optB88-vdW gives CaScTaIr$_2$ (I$\bar{4}$m2, #119) (remark: doubtful: it includes the strain energy of another functional's geometry) a ΔH$_f$ of -0.69 eV/atom.

DFT-PBEsol predicts that CsHSe (P21/m) has a ΔH$_f$ of -0.72 eV/atom. Experimentally, CsHSe (Pm-3m) has a formation enthalpy of -36.7 kcal/mol (298 K).

DFT-HSE06 gives FeIr$_3$Rh$_{12}$ (P4/mmm, #123) a ΔH$_f$ of -0.07 eV/atom.

DFT-r2SCAN gives Co3PdNi (Cmcm) (remark: doubtful: it includes the strain energy of another functional's geometry) a ΔH$_f$ of 0.04 eV/atom.

vdW-DF2 predicts that Mg$_4$La$_4$N$_4$SO$_3$ (Cm, #8) (remark: doubtful: it includes the strain energy of another functional's geometry) has a ΔH$_f$ of -1.96 eV/atom.

PET-MAD-S 1.6 (machine-learned potential) predicts that Ca$_8$Mg$_2$In (Imm2, #44) has a ΔH$_f$ of -0.13 eV/atom.

DFT-r2SCAN predicts that BaAgCuSeS (C2/m, #12) has a ΔH$_f$ of -1.04 eV/atom.

DFT-PBEsol predicts that LiBa$_5$Nb$_4$O$_{15}$ (R$\bar{3}$m, #166) has a ΔH$_f$ of -2.96 eV/atom.

PET-OMat-S (machine-learned potential) predicts that HfB (hafnium monoboride) (Cmcm, #63) has a ΔH$_f$ of -0.72 eV/atom. Experiment gives HfB (phase not stated) a formation enthalpy of -47 kcal/mol (298 K).

MACE-MPA-0 (machine-learned potential) gives Sc$_3$RhCo$_2$ (P4/mmm, #123) a ΔH$_f$ of -0.57 eV/atom.

SevenNet-0 (machine-learned potential) predicts that BaRhIrSn2 (P4/nmm) has a ΔH$_f$ of -0.57 eV/atom.

DFT-r2SCAN gives FeAuSb4 (P21/c) (remark: doubtful: it includes the strain energy of another functional's geometry) a ΔH$_f$ of 0.06 eV/atom.

DFT-HSE06 gives Hf$_2$TiSiGe (Pmc2$_1$, #26) a ΔH$_f$ of -0.81 eV/atom.

SCAN+rVV10 gives Hf$_3$AuGa$_3$ (C2/m, #12) (remark: doubtful: it includes the strain energy of another functional's geometry) a ΔH$_f$ of -0.64 eV/atom.

optB88-vdW predicts that Y2GeMoO8 (I-4) (remark: doubtful: it includes the strain energy of another functional's geometry) has a ΔH$_f$ of -2.97 eV/atom.

DFT-PBEsol gives K$_2$CdSiTe$_4$ (I$\bar{4}$2m, #121) a ΔH$_f$ of -0.58 eV/atom.